{"formula": "Ca3FeN3", "sg": "P63/m", "case": "at 600 K", "xc": "r2SCAN meta-GGA", "cubic force at classical thermal amplitudes (% of harmonic)": 26, "four-phonon percentage of the total scattering rate of heat-carrying phonons": 10, "percentage of κ_lat carried by phonon coherences": 13}
{"formula": "monoclinic Ag2CdP2S6", "sg": "C2/c, monoclinic", "case": "T = 300 K", "xc": "r2SCAN+rVV10", "cubic force at classical thermal amplitudes (% of harmonic)": 18, "four-phonon percentage of the total scattering rate of heat-carrying phonons": 26, "percentage of κ_lat carried by phonon coherences": 13}
{"formula": "Bi6WO12", "sg": "R-3", "case": "at 300 K", "xc": "r2SCAN+rVV10", "cubic force at classical thermal amplitudes (% of harmonic)": 17, "four-phonon percentage of the total scattering rate of heat-carrying phonons": 11, "percentage of κ_lat carried by phonon coherences": 24}
{"formula": "tetragonal CaFeSn2O6", "sg": "P42/nmc, tetragonal", "case": "T = 600 K", "xc": "r2SCAN+U", "cubic force at classical thermal amplitudes (% of harmonic)": 21, "four-phonon percentage of the total scattering rate of heat-carrying phonons": 32, "percentage of κ_lat carried by phonon coherences": 41}
{"formula": "orthorhombic YMnS3", "sg": "Pnma, orthorhombic", "case": "T = 600 K", "xc": "r2SCAN meta-GGA", "cubic force at classical thermal amplitudes (% of harmonic)": 26, "four-phonon percentage of the total scattering rate of heat-carrying phonons": 17, "percentage of κ_lat carried by phonon coherences": 39}
{"formula": "NASICON-type CsHf2(PO4)3", "case": "T = 600 K", "xc": "r2SCAN meta-GGA", "cubic force at classical thermal amplitudes (% of harmonic)": 18, "four-phonon percentage of the total scattering rate of heat-carrying phonons": 30, "percentage of κ_lat carried by phonon coherences": 42}
{"formula": "KNiAsO4", "sg": "R-3", "case": "at 600 K", "xc": "r2SCAN+U", "cubic force at classical thermal amplitudes (% of harmonic)": 24, "four-phonon percentage of the total scattering rate of heat-carrying phonons": 15, "percentage of κ_lat carried by phonon coherences": 14}
{"formula": "α-VO(SO4)", "sg": "P4/n", "case": "at 300 K", "xc": "r2SCAN+U+rVV10", "cubic force at classical thermal amplitudes (% of harmonic)": 13, "four-phonon percentage of the total scattering rate of heat-carrying phonons": 14, "percentage of κ_lat carried by phonon coherences": 2}